Calculated properties

The reaction WF6 → WF5* + F* at a full inhibitor layer of acetylacetone (enol) (bound by Hacac → C5H7O2* + ½ H2; 3.4 per nm²) on TiN (100), bare (cell footprint 1.78 nm²) was studied in r²SCAN+rVV10 (remark: not checked against measurements; a product has no bond to the surface, and might desorb; its electronic state is in doubt), where its reaction energy before product desorption, relative to the separated reactants equals -0.67 eV.